First-principles data

scalar-relativistic MP2 gives an isolated Si⁰–K⁰ atom pair (lowest potential curve found, separated-atom asymptote set to zero) (remark: not checked against measurements) an interaction potential at an internuclear distance of 1 Å of 83.07 eV, an interaction potential at an internuclear distance of 1.1 Å of 55.06 eV, an interaction potential at an internuclear distance of 1.2 Å of 36.74 eV, an interaction potential at an internuclear distance of 1.3 Å of 24.67 eV, an interaction potential at an internuclear distance of 1.4 Å of 16.92 eV and an interaction potential at an internuclear distance of 1.5 Å of 11.85 eV.

r2SCAN meta-GGA predicts that wurtzite ZnO alloyed with Mg at 58.3% of the cation sites (zero external stress, single Mg28Zn20O48 SQS cell, concerted ferroelectric switching via layered hexagonal geometry) (remark: not checked against measurements) has an energy barrier to polarisation reversal, ΔE_b of 29.2 meV per formula unit and an end-point energy difference of the switching path (final minus initial) at fixed dopant arrangement of -0.1 meV per formula unit.

PBEsol (partly with r2SCAN force constants) + T-matrix and Boltzmann transport predicts that Au on C's site in C in Fd-3m (charge -1, 2 unpaired electrons, no free-carrier scattering, 1e20 defects/cm³) (remark: the same calculation in r2SCAN missed its lab check on dopants that give free carriers; leaves out scattering by the defect's spin or reorientation; rough, as its spin state depends on the k-points) has a phonon heat conductivity at a temperature of 200 K of 233 W/m·K, a phonon heat conductivity at a temperature of 400 K of 308 W/m·K and a phonon heat conductivity at a temperature of 600 K of 311 W/m·K.

rev-vdW-DF2//r2SCAN+rVV10 predicts that the reaction SiMe2(NMe2)2 → C6H17N2Si* + H* (by C-H scission; SiMe2(NMe2)2 = bis(dimethylamino)dimethylsilane) on bare Mo(110) (1.12 nm² cell) (remark: r2SCAN+rVV10 missed its lab check on barriers; crowded by its periodic images) has an E_TS − E_IS, with the adsorbed state as initial state (IS) of 0.27 eV.

B2GP-PLYP-D3(BJ)//ωB97X-D3(BJ) gives the dissociation of an isolated Ta(SiCl3)Cl4 molecule into Ta(SiCl3)Cl3 and Cl⁻ upon capture of a free electron (remark: not checked against measurements) a thermochemical reaction threshold ΔE(0 K) of 0.38 eV.

B3LYP-D4/C-PCM with no outer waters predicts that aqueous [Ru(NH2OH)(H2O)5]²⁺ (octahedral, singlet, ligand bound by 1 amine N, protonated at O on N; ligand, in any protonation state: hydroxylamine) has an O–H bond length for the most positively charged H of 0.972 Å, an E_ZPE of 446.2 kJ/mol and a coordination number of ruthenium of 6.

HSE06 on r2SCAN+rVV10 geometries gives a perovskite SrTiO3/SrHfO3 (111) superlattice (sublayers of 1 and 1 cation planes, respectively, stress-free P21/c structure) (remark: not checked against measurements) a computed bandgap energy of 4.39 eV.

r2SCAN molecular dynamics predicts that the recoil ejection of O from the surface of α-cristobalite SiO2(101) with 4.9 Si-H per nm² (12.53 eV O recoil perpendicular to and away from the surface, site 1.34 Å below the outermost atom, 2 O–Si surface bonds, cell area 1.63 nm², 0 K, one run) has a restoring force on the oxygen atom at t = 4.49 fs of 5.80 eV/Å, a restoring force on the oxygen atom at t = 9.61 fs of 7.23 eV/Å, a restoring force on the oxygen atom at t = 15 fs of 5.44 eV/Å, a restoring force on the oxygen atom at t = 23.51 fs of 2.13 eV/Å, a restoring force on the oxygen atom at t = 34.95 fs of 1.79 eV/Å and a restoring force on the oxygen atom at t = 51.24 fs of 0.78 eV/Å.

HSE06-D3(BJ)//r2SCAN+rVV10 predicts that the reaction Ga(CH3)3(g) → Ga(CH3)2* + CH3* (dissociative adsorption; Ga(CH3)2 goes to the N atom and CH3 to the Al atom) at two bonded surface atoms (bare Al and bare N) on clean AlN(10-10) (1.23 nm² cell) (remark: not checked against measurements) has a reaction energy relative to the separated reactants of -2.72 eV.

r2SCAN on r2SCAN+rVV10 geometries predicts that the reaction Si-CH3 + H2O → Si-OH + CH4 of one molecule with one Si-CH3 bond in methyl-terminated OSG (SiCOH) with Me/Si = 1.0 (Si22C22O33H66 cell) (one representative site, d(Si–C) = 1.84 Å, attacked Si bound to 3 O + 1 C, leaving C to 3 H + 1 Si, ∠Si–C–X = 109°, 111°, 113°) (remark: barely checked against measurements; the glass is a bond-switching model; probably about 0.2 eV too low, to judge by coupled cluster on molecules) has a relative TS energy ΔE_TS (w.r.t. the gas-phase reactant and guest-free glass) of 2.01 eV and an activation energy relative to the molecule's lowest-energy state next to the bond of 1.96 eV.

B2GP-PLYP-D3(BJ)//ωB97X-D3(BJ) gives the gas-phase dissociative electron attachment e⁻ + Ru(NMe2) → Ru + NMe2⁻ (remark: not checked against measurements; an atom's spin-orbit lowering may be too small) a thermochemical reaction threshold ΔE(0 K) of 1.83 eV.

r2SCAN ΔSCF on r2SCAN+rVV10 geometries predicts that a C atom (bonded to 3 H and N; C-N 1.47 Å) of intact adsorbed (3-dimethylaminopropyl)dimethylindium on pristine am-InGaZnO4 surface (0.86 nm⁻² coverage) (remark: not checked against measurements; one small patch, and a learned potential made the glass; partly dissociated, with a bond stretched by over 18%; at best metastable, as a reacted form is lower) has a core-level C 1s binding-energy shift (relative to C bonded to 3 H and N in gaseous InMe2(dmp)) of 1.21 eV, an initial-state part of the C 1s shift (relative to C bonded to 3 H and N in gaseous InMe2(dmp)) of 1.99 eV and a final-state (screening) part of the C 1s shift (relative to C bonded to 3 H and N in gaseous InMe2(dmp)) of -0.78 eV.